First-principles data

LaCuZr2N4 in Cmcm
functional: r2SCAN meta-GGA
volume: 12.9 Å³ per atom